Calculated properties

Q: What does PBE0-D4//rev-vdW-DF2 give for the sublimation Zn2(C5H11N2)4(s) → Zn2(C5H11N2)4(g) (C5H11N2 has SMILES C=C(C)[N-]N(C)C) (molecular crystal, space group P21, 2 formula units per primitive cell) (remark: the same calculation in rev-vdW-DF2 missed its lab check on differences between like compounds)?
A: The sublimation energy at 0 K without ZPE is 125.1 kJ/mol, the enthalpy of sublimation at 298 K, estimated as the static sublimation energy minus 2RT is 120.1 kJ/mol and the D4 dispersion contribution to the static sublimation energy is 143.4 kJ/mol.

Q: What does r2SCAN-D4//rev-vdW-DF2 give for solid MgNb2(C2H6O)2(OEt)12 (C2H6O has SMILES CCO) (molecular crystal, space group P-1, 1 formula unit per primitive cell, an ordered model of a disordered crystal) (remark: the same calculation in rev-vdW-DF2 missed its lab check on differences between like compounds)?
A: The sublimation energy at 0 K without ZPE is 147.9 kJ/mol, the enthalpy of sublimation at 298 K, estimated as the static sublimation energy minus 2RT is 142.9 kJ/mol and the D4 dispersion contribution to the static sublimation energy is 120.9 kJ/mol.

Task: estimate the rev-vdW-DF2 result for the sublimation Zr2(C8H13O3)2(OiPr)6(s) → Zr2(C8H13O3)2(OiPr)6(g) (C8H13O3 has SMILES CC([O-])=CC(=O)OC(C)(C)C) (molecular crystal, space group P-1, 2 formula units per primitive cell) (remark: this method missed its lab check on differences between like compounds; this functional's sublimation energies depend on the pseudopotentials).
Answer: sublimation energy at 0 K without ZPE 184.5 kJ/mol, molar sublimation enthalpy Δ_subH_m(298 K) 181.5 kJ/mol, intermolecular cohesive energy (molecules fixed in their crystal conformation) 190.7 kJ/mol and molecular relaxation energy (gas-phase minimum minus isolated molecule at its crystal geometry) -6.3 kJ/mol

Task: estimate the r2SCAN-D4//rev-vdW-DF2 result for solid Al(C8H20N3)H2 (C8H20N3 has SMILES CN(C)CC[N-]CCN(C)C) (molecular crystal, space group Pbcn, 4 formula units per primitive cell) (remark: the same calculation in rev-vdW-DF2 missed its lab check on differences between like compounds).
Answer: sublimation energy at 0 K without ZPE 82.7 kJ/mol, enthalpy of sublimation at 298 K, estimated as the static sublimation energy minus 2RT 77.7 kJ/mol and D4 dispersion contribution to the static sublimation energy 49.2 kJ/mol

Q: What does r2SCAN+rVV10//rev-vdW-DF2 give for solid In(CH2SiMe3)3 (CH2SiMe3 has SMILES C[Si](C)(C)[CH2-]) (molecular crystal, space group P-1, 2 formula units per primitive cell) (remark: the same calculation in rev-vdW-DF2 missed its lab check on differences between like compounds)?
A: The sublimation energy at 0 K without ZPE is 124.6 kJ/mol and the molar sublimation enthalpy Δ_subH_m(298 K) is 119.3 kJ/mol.

Q: What does rev-vdW-DF2 give for solid C8H18Ge2 (SMILES [CH3][Ge]([CH3])([CH3])[C]#[C][Ge]([CH3])([CH3])[CH3]) (molecular crystal, space group P21/c, 2 formula units per primitive cell, hypothetical packing copied from the Si analogue) (remark: this method missed its lab check on differences between like compounds; this functional's sublimation energies depend on the pseudopotentials)?
A: The sublimation energy at 0 K without ZPE is 82.0 kJ/mol, the molar sublimation enthalpy Δ_subH_m(298 K) is 75.5 kJ/mol, the intermolecular cohesive energy (molecules fixed in their crystal conformation) is 84.0 kJ/mol and the molecular relaxation energy (gas-phase minimum minus isolated molecule at its crystal geometry) is -2.0 kJ/mol.

Task: estimate the PBE0-D4//rev-vdW-DF2 result for solid Ir(hfac)3 (molecular crystal, space group P21/c, 4 formula units per primitive cell, hypothetical packing copied from the Cr analogue) (remark: the same calculation in rev-vdW-DF2 missed its lab check on differences between like compounds).
Answer: sublimation energy at 0 K without ZPE 106.4 kJ/mol, enthalpy of sublimation at 298 K, estimated as the static sublimation energy minus 2RT 101.4 kJ/mol and D4 dispersion contribution to the static sublimation energy 129.0 kJ/mol

Task: estimate the r2SCAN+rVV10//rev-vdW-DF2 result for solid Ba(C13H25N2)2 (C13H25N2 has SMILES CC(=CC(C)=NC(C)(C)C)[N-]C(C)(C)C) (molecular crystal, space group P21/c, 4 formula units per primitive cell) (remark: the same calculation in rev-vdW-DF2 missed its lab check on differences between like compounds).
Answer: sublimation energy at 0 K without ZPE 158.9 kJ/mol and enthalpy of sublimation at 298 K, estimated as the static sublimation energy minus 2RT 153.9 kJ/mol

Task: estimate the rev-vdW-DF2 result for the sublimation 1/2 Zr2(NMe2)6I2(s) → ZrC6H18IN3(g) (molecular crystal, space group P-1, 2 formula units per primitive cell) (remark: this method missed its lab check on differences between like compounds; this functional's sublimation energies depend on the pseudopotentials).
Answer: sublimation energy at 0 K without ZPE 126.4 kJ/mol and enthalpy of sublimation at 298 K, estimated as the static sublimation energy minus 2RT 121.4 kJ/mol

Task: estimate the r2SCAN-D4//rev-vdW-DF2 result for solid Zn(C11H22N2OPS)2 (C11H22N2OPS has SMILES CC(C)P([S-])(=NC(=O)N1CCCC1)C(C)C) (molecular crystal, space group P-1, 2 formula units per primitive cell) (remark: the same calculation in rev-vdW-DF2 missed its lab check on differences between like compounds).
Answer: sublimation energy at 0 K without ZPE 181.5 kJ/mol, molar sublimation enthalpy Δ_subH_m(298 K) 176.9 kJ/mol and D4 dispersion contribution to the static sublimation energy 125.3 kJ/mol

Task: estimate the r2SCAN-D4//rev-vdW-DF2 result for the sublimation 1/2 Zr2(C6H15NSi)2(NMe2)4(s) → ZrC10H27N3Si(g) (C6H15NSi has SMILES CC(C)(C)[Si](C)(C)[N-2]) (molecular crystal, space group P21/c, 2 formula units per primitive cell) (remark: the same calculation in rev-vdW-DF2 missed its lab check on differences between like compounds).
Answer: sublimation energy at 0 K without ZPE 303.0 kJ/mol and molar sublimation enthalpy Δ_subH_m(298 K) 299.0 kJ/mol

Q: What does r2SCAN+rVV10//rev-vdW-DF2 give for the SiH3I crystal (molecular crystal, space group P21/c, 4 formula units per primitive cell) (remark: the same calculation in rev-vdW-DF2 missed its lab check on differences between like compounds)?
A: The sublimation energy at 0 K without ZPE is 44.4 kJ/mol and the molar sublimation enthalpy Δ_subH_m(298 K) is 39.7 kJ/mol.